Simulation summary

harmonic transition-state theory on RPBE//rev-vdW-DF2 predicts that Mo(NH3)Br4(ad) → Mo(NH2)Br4(ad) + H(ad) on β-Mo2N(001) (Mo/N-terminated) has a log10 k_fwd (s⁻¹) at 200 °C of 0.5, a log10 k_fwd (s⁻¹) at 300 °C of 2.5, a log10 k_fwd (s⁻¹) at 400 °C of 4.0 and a log10(k_rev/s⁻¹) at 300 °C, per site at unit coverages of 0.3.
PBEsol (partly with r2SCAN force constants) + T-matrix and Boltzmann transport predicts that Bi on Al's site in wurtzite AlN in P63mc (neutral, 1e20 defects/cm³, averaged over directions) (remark: the same calculation in r2SCAN missed its lab check) has a suppression of the phonon thermal conductivity at 300 K of 71 % and a defect contribution to the thermal resistivity at 300 K of 8.0 m K/kW.
r2SCAN+rVV10 gives the etch step F2(g) → F (on the site's neighbour Ge) + F (on the site's neighbour Ge), with the surface's Ge-Ge parted (the first reaction of F2 near the Si-Ge back bond of (*Ge)(*GeH)(*Si)SiH) on Si0.5Ge0.5(100)-(2×1):H (one H per dimer atom) (at a site with one Si that starts bonded to H at 1.49, Si at 2.36, Ge at 2.40 and Ge at 2.45 Å, 1.22 nm² cell) (remark: this method missed its lab check on barriers; another bond may react more easily; no saddle was found; one random arrangement of the alloy) an activation energy E_a referenced to the path's starting point of 0.00 eV.
DD-r2SCAN + one-dimensional multiphonon theory with HSE06 coupling predicts that a B-on-Ga substitution in gallium nitride (M_tot = 1 μ_B at q = +1, M_tot = 0 μ_B at q = 0) (remark: from an extrapolated curve; other routes probably dominate; such values missed their lab check badly, and real capture can be far faster) has a hole-capture cross section of the 0 charge state at 300 K, direct multiphonon process of 7.3e-23 cm².
LAK on r2SCAN geometries predicts that an O atom (bonded to 1 In and 2 Zn; to 1 In, 1 Ga and 2 Zn without the defect; 2.02 Å from the defect) at an O vacancy (charge +2; the missing O was bonded to 3 In and 1 Zn; nearest metals In at 2.1 Å, Zn at 2.1 Å, In at 2.3 Å, In at 2.7 Å and In at 3.3 Å) in non-crystalline In–Ga–Zn oxide with [In]:[Ga]:[Zn] = 2:1:2 (remark: such values missed their lab check; a learned potential made the glass) has a C_Q (e²qQ/h) of ¹⁷O of 5.37 MHz.
ωB97X-D3(BJ) predicts that gaseous SiF(OH)2⁻ (singlet, anion of: fluorodihydroxosilicon) has a ZPVE of 0.798 eV, a lowest harmonic frequency of 117 1/cm and a largest harmonic wavenumber of 3861 1/cm.
DLPNO-CCSD(T)/CBS//B3LYP-D4 plus ωB97M-V/SMD solvation predicts that HO2⁻ oxidation of the silicon–hydrogen bond of Si(OH)2F-H in aqueous medium (stepwise oxidation mechanism, 3 additional explicit waters, etchant concentration 1 mol/L) (remark: this method missed its lab check) has a free energy of the pre-reaction complex with respect to the isolated reactants at 25 °C of -24.4 kJ mol⁻¹, a G(TS1) − G(separated reactants) for Si–O formation at 25 °C of 13.7 kJ mol⁻¹, a ΔG of the adduct intermediate with respect to the separate reactants at 25 °C of -24.5 kJ mol⁻¹, a Gibbs free energy change from the free reactants to the second transition state (H–O bond forms as the Si–H and O–O bonds break) at 25 °C of 35.2 kJ mol⁻¹ and a relative Gibbs energy of the post-reaction complex (25 °C, separated reactants as zero) of -476.2 kJ mol⁻¹.
r2SCAN+rVV10 predicts that an unsupported (011) nanosheet comprising 8 cationic layers of orthorhombic Pca21-Hf0.5Zr0.5O2 (polar along c, Hf and Zr ordered in alternate layers, after adsorption of 4 H2O on each face of the 37 Å² cell) (remark: not checked against measurements) has a mean bond length of oxygen with 3 cation neighbours on the negatively polarised face of 2.07 Å, a mean Bader charge on O atoms coordinated to 3 cations on the negatively poled surface of -1.28 e, a mean metal–OH distance for OH bonded to 1 metal atom at the negative polar face of 2.07 Å, an average net Bader charge of 1-fold cation-coordinated OH at the negative polar surface of -0.67 e, a mean distance from OH to its 2 neighboring cations at the surface with negative polarization charge of 2.16 Å and a mean Bader charge of μ_2-OH on the face at the negative end of the polarization of -0.70 e.
optB86b-vdW gives two-layer HfSe2 in parallel orientation (bottom layer AbC, top layer BcA) (sites labeled bottom to top, uppercase for anions and lowercase for cations) (remark: not checked against measurements) an ω_shear (rigid layers) of 8.7 1/cm and an interlayer breathing mode frequency in the rigid-layer approximation of 26.2 1/cm.
RPBE on rescaled r2SCAN geometries predicts that a free-standing 1.21 nm diameter [100] nanowire of NbP in I41md (24 atoms per repeat, as Nb12P12) (remark: not checked against measurements) has an energy per atom relative to the bulk crystal at 0 K of 0.698 eV/atom and a (E − E_bulk)/A at 0 K (A the nominal surface area) of 2.09 J/m2.
RPBE//r2SCAN+rVV10 gives the reaction Ca(CH3COO)* + F* → Ca vacancy + CaF(CH3COO)(g) at a top Ca atom (originally bonded to 7 F) on CaF2(111) (1.52 nm² cell) (remark: not checked against measurements) a ΔE_des of the etch product of 3.99 eV.
transition-state theory on CCSD(T)//PBE0-D3(BJ) gives the gas-phase reaction Ti(OEt)4 → Ti(OH)(OEt)3 + C2H4 (remark: not checked against measurements) a decadic logarithm of k∞ in s⁻¹ at a temperature of 200 °C of -16.2, a decadic logarithm of k∞ in s⁻¹ at a temperature of 300 °C of -11.0 and a decadic logarithm of k∞ in s⁻¹ at a temperature of 400 °C of -7.3.
r2SCAN+rVV10 predicts that N-covered Al(110) at a coverage of 8.9 N atoms/nm², starting from the clean surface (0.90 nm² slab cell) (remark: a rebuilt layer, which a real surface needn't reach) has a mean Bader charge before the modification, lifted surface Al bonded to 2 N of the added atoms of 0.07 e, a mean Bader charge on the modified surface, lifted Al bonded to 2 added N of 1.76 e, an avg. d(Al–Al) of intact backbonds before modification (lifted surface Al bound to 2 added N) of 2.812 Å and a bond length d_avg after modification (unbroken backbonds to Al neighbors, lifted surface Al coordinated to 2 added N) of 2.927 Å.
PBEsol gives molybdenum diarsenide in C2/m, #12 (relaxed using the r2SCAN functional, b the shortest axis and a the longest) a ρλ product (constant mean free path, from the direction-averaged conductivity) of 24.7 ×10⁻¹⁶ Ω m².
RPBE predicts that a single Mo adatom on Ru(1 ML, pseudomorphic)/Cu(111) (remark: the same calculation in r2SCAN+rVV10 missed its lab check on metal adatoms; the adatom is partly embedded, or the surface buckles under it; the added element's arrangement is assumed) has an adsorption energy referenced to the isolated gas-phase atom (negative if bound) of -5.597 eV.
RPBE on r2SCAN geometries predicts that one impact of a neutral 15 eV He atom on clean (100)-oriented tungsten surface (incident along the normal, on a line that passes 1.18 Å from W at the top and 1.37 Å from W 1.5 Å below the top, slab at 0 K) (remark: not checked against measurements; one trajectory, not a mean) has a lasting energy change (of the relaxed slab holding the He and whatever left it, at rest, over the untouched slab and the free projectile) of 5.44 eV.
HSE06-D3(BJ)//r2SCAN+rVV10 with a ωB97M-V cluster correction gives the etch step (*N)2(*NH)SiH + HF(g) + H2O(g) → (*N)2SiHF···*NH2 + H2O(g) (HF adding across the Si-N back bond (to *NH), with H2O as the proton's relay) on (0001) surface of β-Si3N4 terminated by NH2 (6.0 nm⁻²) and NH (6.0 nm⁻²) (A_cell = 1.50 nm²) (remark: not checked against measurements) a total adsorption energy of the two co-adsorbed reactants (negative for exothermic adsorption) of -1.06 eV, a ΔE (separated reactants → separated products) of -0.01 eV, a reaction energy from separated reactants to adsorbed products of -0.61 eV and an energy required to desorb the volatile reaction product of 0.60 eV.
B3LYP-D4/C-PCM gives the third transition state in the aqueous cleavage of the Ge-N bond of Ge(OH)3-NHGe(OH)3 (a cluster model of the oxidised surface of a nitride of Ge) by OH⁻ (3 further explicit waters, etchant at 1 mol/L, associative path; at this point: H transfer) a Ge–N(leaving group) distance of 2.235 Å and an absolute value of the imaginary frequency of 340 1/cm.
rev-vdW-DF2 with HSE06 band edges predicts that a Hf-on-Pb substitution in macedonite (PTO) (each chemical potential set to the energy per atom of the pure element) (remark: not checked against measurements) has a formation energy (E_F = E_g/2) of -4.99 eV and a most stable charge state with the Fermi level at midgap of 2 e.
optB88-vdW//rev-vdW-DF2 gives the reaction C2H4* → 2 CH2* on Mo/Si-terminated tetragonal MoSi2(110) (remark: the same calculation in rev-vdW-DF2 missed its lab check) an activation energy from the adsorbed reactant of 1.45 eV and a transition-state energy referenced to the vapour-phase reactant of 0.31 eV.
one-shot HSE06 on r2SCAN+rVV10 orbitals and geometries predicts that a freestanding (201)-oriented antipolar Pbca HfO2 thin film with a thickness of 12 cation layers (orientation given in the axes of a 10.0 × 5.2 × 5.0 Å cell, both faces clean) (remark: this method missed its lab check; the k-mesh can miss a band edge) has an average bulk-referenced IP of the two surfaces of 7.19 eV.
rev-vdW-DF2 gives Cp adsorbed on Ni/Si-terminated NiSi(111) an adsorbate net charge from Bader charge analysis of -1.73 e, an adsorption-induced work function change at a coverage of one adsorbate per 1.16 nm² of -0.65 eV and a maximum harmonic vibrational wavenumber of the adsorbate of 3117 1/cm.
r2SCAN+rVV10 gives P42/nmc tetragonal HfO2 containing 6.25% cerium on the metal sites (ε_xx = ε_yy = +3% referred to the polar phase's (111) plane, this phase's own lowest-energy orientation, one SQS realization, Hf30Ce2O64) (remark: this method missed its lab check; the tetragonal cell is distorted, and is tetragonal only on average) an ε_r^S (static, mean) of 24.4, a static permittivity normal to the film at fixed strain, with its fourfold axis at about 55° to the film's normal of 22.8, a lowest principal clamped static permittivity ε^S of 19.2, an intermediate principal static dielectric constant at constant strain of 26.5 and a largest principal static dielectric constant at fixed strain of 27.6.
transition-state theory on HSE06//r2SCAN+rVV10 with r2SCAN+rVV10's prefactor predicts that an individual Cu atom on an uncovered InAs(110) substrate (remark: the same calculation in r2SCAN+rVV10 missed its lab check on barriers; the adatom is metastable, as it's lower once it enters or rearranges the surface; the prefactor is assumed, and may be tenfold off) has a Γ_hop per path in the easiest direction at 25 °C of 1e+06 s⁻¹, a Γ_hop per path in the easiest direction at 100 °C of 1.8e+07 s⁻¹, a Γ_hop per path in the easiest direction at 250 °C of 4.9e+08 s⁻¹ and a Γ_hop per path in the easiest direction at 400 °C of 3.1e+09 s⁻¹.